Calculated properties

At the RPBE//r²SCAN+rVV10 level, the reaction HfCl4 → HfCl3* + Cl* (dissociative adsorption) on O(2×1)/W(110) (θ = 0.50 ML, threefold hollow) (slab model with a 1.13 nm² lateral cell) (remark: not checked against measurements) shows an energy of adsorption before reaction, with negative values for bound states of 0.08 eV, a ΔE_rxn from the separated reactants to the product of 0.16 eV and a reaction energy at the most stable site found, from separated reactants to product of -0.17 eV.
According to RPBE//r²SCAN+rVV10, the etch step Cl2(g) → Cl (near the surface, with no covalent bond to it) + Cl (on a further Si), with none of the surface's bonds parted (the first reaction of Cl2 near the Si-Ge back bond of (*Ge)SiCl3; once the site has reacted with 2 Cl2; Ge in place of two of the site's Si neighbours) on Si(100)-(2×1), with one Cl on each dimer atom (1.18 nm² cell) (remark: not checked against measurements; includes the strain of a crowded layer) has an energy of adsorption before the reaction step (negative if bound) of 0.12 eV.
According to ωB97M-V//r²SCAN+rVV10, the etch step (*Ge)2Ge(OH)2 + H2O(g) → (*Ge)Ge(OH)3 + *GeH (H2O breaking the Ge-Ge back bond; once the site has reacted with 1 H2O) on H-terminated Si0.5Ge0.5(100)-(2×1) surface with one H per dimer atom (periodic surface cell, 1.22 nm² in area) (remark: not checked against measurements; one random arrangement of the alloy) has an energy of adsorption before the reaction step (negative if bound) of -0.47 eV and a ΔE from the separated reactants to the product of 0.12 eV.
According to rev-vdW-DF2//r²SCAN+rVV10, the reaction SiCl4(g) → SiCl3* + Cl* (dissociative adsorption) at the two atoms of one dimer (bare Ge and bare Ge) on H/Ge(001)-(2×1), H-covered everywhere but the reaction site (slab model with a 2.56 nm² lateral cell) (remark: not checked against measurements) has an energy of adsorption before reaction, with negative values for bound states of -0.40 eV and a ΔE_rxn from the separated reactants to the product of -1.49 eV.
At the RPBE//r²SCAN+rVV10 level, the reaction HfCl4 → HfCl3* + Cl* (dissociative adsorption) on uncovered Cu2O(111) surface (slab model with a 1.24 nm² lateral cell) (remark: not checked against measurements; the reference surface relaxed to a lower form) shows an energy of adsorption before reaction, with negative values for bound states of -0.89 eV and a ΔE_rxn from the separated reactants to the product of -1.28 eV.
At the HSE06-D3(BJ)//r²SCAN+rVV10 level, the etch step (*O)3SiF + H2S(g) → (*O)2SiF(SH) + *OH (H2S breaking the Si-O back bond) on α-cristobalite SiO2(101) surface with 4.9 single silanols/nm² (simulation box with 1.63 nm² in-plane area) (remark: not checked against measurements) shows an energy change on adsorption of the intact reactant (negative if bound) of -0.50 eV, a reaction energy ΔEr (product relative to isolated reactants) of 1.08 eV and a reaction energy from separated reactants to product at the most favorable site found of 0.35 eV.
At the RPBE//r²SCAN+rVV10 level, the reaction PH3(g) + CH3* → PH2* + CH4(g) (exchange with a surface group; the molecule's H atom bonds to the surface group's C atom, and the rest of the molecule stays on the surface) at a surface Ga atom on otherwise clean GaAs(110) (a neighbouring As bears H, 1.35 nm² cell) (remark: not checked against measurements) shows an energy of adsorption before reaction, with negative values for bound states of -0.21 eV, a net reaction energy including product desorption, from separated reactants to separated products of -0.67 eV, an energy of the adsorbed products relative to the separated reactants, before desorption of -0.49 eV and a desorption energy of the gas-phase product of -0.18 eV.
At the RPBE//r²SCAN+rVV10 level, the reaction O-HfCl3* + H2O → O-HfCl2(OH)* + HCl (co-reactant's ligand exchange; following O-H* + HfCl4 → O-HfCl3* + HCl; the grafted Hf is bonded to two O and one OH of the surface) on amorphous Ta2O5 with a surface OH concentration of 4.7 per nm² (slab model with a 1.27 nm² lateral cell) (remark: not checked against measurements; one patch of a glass that a learned potential made) shows an energy of adsorption before reaction, with negative values for bound states of -0.38 eV and a ΔE_rxn from the separated reactants to the separated products, at the most favourable site found of -0.08 eV.
According to RPBE//r²SCAN+rVV10, the ligand transfer O* + COCl2 → O-COCl* + Cl*, which hands Cl to a top Mo atom (originally bonded to 6 O) on bare α-MoO3(010) (1.29 nm² cell) (remark: not checked against measurements; the slab may be too thin) has an energy of adsorption before the reaction step (negative if bound) of 0.31 eV and a ΔE from the separated reactants to the product of 1.62 eV.
According to HSE06-D3(BJ)//r²SCAN+rVV10, the reaction N-H* + Si(nPr)Cl3 → N-Si(nPr)Cl2* + HCl (first ligand exchange) on β-Si3N4(0001) with 6.0 NH2 and 6.0 NH per nm² (1.50 nm² cell) (remark: not checked against measurements) has an energy of adsorption before reaction, with negative values for bound states of -0.62 eV and a ΔE_rxn from the separated reactants to the separated products, at the most favourable site found of -0.40 eV.
According to RPBE//r²SCAN+rVV10, the etch step CH3F(g) → CH3 (on 1 O) + F (on 1 Hf) (CH3F breaking its C-F bond) on amorphous HfO2 at zero adsorbate coverage (periodic surface cell, 1.19 nm² in area) (remark: not checked against measurements; one patch of a glass that a learned potential made) has an energy of adsorption before the reaction step (negative if bound) of -0.36 eV and a ΔE from the separated reactants to the product of -1.06 eV.
At the ωB97M-V//r²SCAN+rVV10 level, the reaction O-H* + Ti(OiPr)4 → O-Ti(OiPr)3* + iPrOH (first ligand exchange) on hydroxylated monoclinic-phase ZrO2 (001), bridging OH site density 7.5 per nm² (slab model with a 1.07 nm² lateral cell) (remark: not checked against measurements) shows an energy of adsorption before reaction, with negative values for bound states of -2.61 eV, a net reaction energy including product desorption, from separated reactants to separated products of -1.13 eV, a ΔE_rxn from the separated reactants to the separated products, at the most favourable site found of -2.51 eV, an energy of the adsorbed products relative to the separated reactants, before desorption of -2.38 eV and a desorption energy of the gas-phase product of 1.24 eV.